First-principles data

dipolar dissociation (DD) channel e⁻ + Nb(OH)<sub>2</sub> → [OH]⁻ + [Nb(OH)]⁺ + e⁻ (gas phase) / B2GP-PLYP-D3(BJ)//ωB97X-D3(BJ) (remark: not checked against measurements) / thermochemical threshold at 0 K: 10.36 eV
process CH<sub>2</sub>FCF<sub>3</sub>(g) + e⁻ → CF<sub>3</sub>CHF(g) + H⁺(g) + 2e⁻, parent molecule: 1,1,1,2-tetrafluoroethane / ωB97M-V//ωB97X-D3(BJ) / thermochemical threshold at 0 K: 17.75 eV
gas-phase DEA reaction e⁻ + RuH → Ru⁻ + H / CCSD(T)//ωB97X-D3(BJ) (remark: not checked against measurements; an atom's spin-orbit lowering may be too small) / thermochemical threshold at 0 K: 1.60 eV
dissociative electron attachment to gas-phase SiH<sub>2</sub>ClI yielding H⁻ and SiHClI / ωB97M-V//ωB97X-D3(BJ) (remark: not checked against measurements) / thermochemical threshold at 0 K: 3.04 eV
gas-phase dissociative ionization e⁻ + Mo(CNMe) → Mo + CNMe⁺ + 2 e⁻, CNMe: methyl isocyanide / B2GP-PLYP-D3(BJ)//ωB97X-D3(BJ) (remark: not checked against measurements; a ground state's spin is unsure; spin-contaminated) / thermochemical threshold at 0 K: 11.89 eV
gas-phase electron-impact dissociative ionization e + MoHCl → MoCl⁺ + H + 2e / B2GP-PLYP-D3(BJ)//ωB97X-D3(BJ) (remark: not checked against measurements) / thermochemical threshold at 0 K: 10.43 eV
gas-phase ion-pair formation e⁻ + MgCpH → MgH⁺ + Cp⁻ + e⁻ / B2GP-PLYP-D3(BJ)//ωB97X-D3(BJ) (remark: not checked against measurements) / thermochemical threshold at 0 K: 8.83 eV
gas-phase dissociative ionization e⁻ + 1-C6H12 → CH3CH2CHCH2CHCH2⁺ + H + 2 e⁻, parent molecule: 1-hexene / PBE0-D3(BJ)//ωB97X-D3(BJ) / thermochemical threshold at 0 K: 10.70 eV
dissociative attachment of a free electron to CdCl<sub>2</sub> (gas phase, products CdCl⁻ and Cl) / PBE0-D3(BJ)//ωB97X-D3(BJ) (remark: not checked against measurements) / thermochemical threshold at 0 K: 1.60 eV
gas-phase dissociative ionization e⁻ + GePhCl3 → GeCl3⁺ + Ph + 2 e⁻ / B2GP-PLYP-D3(BJ)//ωB97X-D3(BJ) (remark: not checked against measurements) / thermochemical threshold at 0 K: 12.32 eV
the gas-phase ion-pair formation e⁻ + CF3Cl → CF3⁺ + Cl⁻ + e⁻ / r2SCAN-D4//ωB97X-D3(BJ) (remark: not checked against measurements) / thermochemical threshold at 0 K: 9.13 eV
gas-phase dissociative electron attachment e⁻ + SiF4(NHMe2) → SiF4⁻ + HNMe2 / PBE0-D3(BJ)//ωB97X-D3(BJ) (remark: not checked against measurements) / thermochemical threshold at 0 K: 0.76 eV
gas-phase dissociative electron attachment e⁻ + NiF(dmap) → Ni(dmap)⁻ + F, dmap: 1-dimethylamino-2-propoxo / PBE0-D3(BJ)//ωB97X-D3(BJ) (remark: not checked against measurements; a ground state's spin is unsure) / thermochemical threshold at 0 K: 4.88 eV
gas-phase ion-pair formation e⁻ + GeH2(NMe2) → GeH(NMe2)⁺ + H⁻ + e⁻ / ωB97M-V//ωB97X-D3(BJ) (remark: not checked against measurements) / thermochemical threshold at 0 K: 9.21 eV
gas-phase dissociative electron attachment e⁻ + GaH(OEt) → GaH⁻ + OEt / CCSD(T)//ωB97X-D3(BJ) (remark: not checked against measurements; a structure keeps a stray imaginary mode) / thermochemical threshold at 0 K: 2.24 eV
gas-phase dissociative ionization e⁻ + MoOCl(OMe) → MoCl(OMe) + O⁺ + 2 e⁻ / r2SCAN-D4//ωB97X-D3(BJ) (remark: not checked against measurements) / thermochemical threshold at 0 K: 20.51 eV
dipolar dissociation (DD) channel e⁻ + SiF<sub>2</sub>(NH<sub>2</sub>) → [NH<sub>2</sub>]⁻ + [SiF<sub>2</sub>]⁺ + e⁻ (gas phase) / B2GP-PLYP-D3(BJ)//ωB97X-D3(BJ) (remark: not checked against measurements) / thermochemical threshold at 0 K: 12.57 eV
the gas-phase dissociative electron attachment e⁻ + IrO2F2 → IrOF2 + O⁻ / CCSD(T)//ωB97X-D3(BJ) (remark: not checked against measurements; some of this molecule's thresholds have a large triples correction) / thermochemical threshold at 0 K: 1.79 eV
the gas-phase dissociative ionization e⁻ + SiH3Me → SiH3⁺ + CH3 + 2 e⁻ / r2SCAN-D4//ωB97X-D3(BJ) (remark: not checked against measurements) / thermochemical threshold at 0 K: 11.79 eV
the gas-phase ion-pair formation e⁻ + YMe2(OH) → YMe2⁺ + OH⁻ + e⁻ / B2GP-PLYP-D3(BJ)//ωB97X-D3(BJ) (remark: not checked against measurements) / thermochemical threshold at 0 K: 9.43 eV
the gas-phase dissociative ionization e⁻ + InH → In + H⁺ + 2 e⁻ / B2GP-PLYP-D3(BJ)//ωB97X-D3(BJ) (remark: not checked against measurements) / thermochemical threshold at 0 K: 15.95 eV
gas-phase dipolar dissociation e⁻ + Mo(CO)2(N2) → Mo(CO)(N2)⁻ + CO⁺ + e⁻ / r2SCAN-D4//ωB97X-D3(BJ) (remark: not checked against measurements; the double hybrid and the other functionals disagree; a ground state's spin is unsure) / thermochemical threshold at 0 K: 14.82 eV
the gas-phase dissociative ionization e⁻ + Pt(MeCp)Me3 → PtMe3⁺ + MeCp + 2 e⁻ / B2GP-PLYP-D3(BJ)//ωB97X-D3(BJ) (remark: not checked against measurements) / thermochemical threshold at 0 K: 9.92 eV
fragmentation of gaseous CH<sub>2</sub>SH into CH<sub>2</sub> and SH⁻ upon electron capture, parent molecule: sulfanylmethyl radical / B2GP-PLYP-D3(BJ)//ωB97X-D3(BJ) (remark: not checked against measurements) / thermochemical threshold at 0 K: 1.58 eV
the gas-phase dissociative electron attachment e⁻ + In(iPr)3 → In(iPr)2⁻ + iPr / B2GP-PLYP-D3(BJ)//ωB97X-D3(BJ) (remark: not checked against measurements) / thermochemical threshold at 0 K: 0.83 eV
gas-phase ion-pair formation e⁻ + SnMe(NH2) → Sn(NH2)⁺ + CH3⁻ + e⁻ / CCSD(T)//ωB97X-D3(BJ) (remark: not checked against measurements) / thermochemical threshold at 0 K: 9.02 eV
gas-phase dissociative ionization e⁻ + SnCl(OMe) → Sn(OMe) + Cl⁺ + 2 e⁻ / ωB97M-V//ωB97X-D3(BJ) (remark: not checked against measurements) / thermochemical threshold at 0 K: 17.17 eV
the gas-phase dissociative electron attachment e⁻ + Ir(C2H4) → Ir⁻ + C2H4 / PBE0-D3(BJ)//ωB97X-D3(BJ) (remark: not checked against measurements) / thermochemical threshold at 0 K: 0.63 eV
the gas-phase dissociative ionization e⁻ + TaCl5(PH3) → TaCl5⁺ + PH3 + 2 e⁻ / ωB97M-V//ωB97X-D3(BJ) (remark: not checked against measurements) / thermochemical threshold at 0 K: 10.89 eV
electron-induced dipolar dissociation of gaseous MoF<sub>5</sub>(NCO) into F⁻ and MoF<sub>4</sub>(NCO)⁺ / ωB97M-V//ωB97X-D3(BJ) (remark: not checked against measurements) / thermochemical threshold at 0 K: 9.54 eV
gas-phase dissociative electron attachment e⁻ + WO(NMe2)2 → WO(NMe2)⁻ + NMe2 / PBE0-D3(BJ)//ωB97X-D3(BJ) (remark: not checked against measurements; a ground state's spin is unsure) / thermochemical threshold at 0 K: 3.02 eV
gas-phase dissociative ionization e⁻ + FeCpH(CO)2 → FeCpH(CO) + CO⁺ + 2 e⁻ / B2GP-PLYP-D3(BJ)//ωB97X-D3(BJ) (remark: not checked against measurements; the double hybrid and the other functionals disagree) / thermochemical threshold at 0 K: 16.72 eV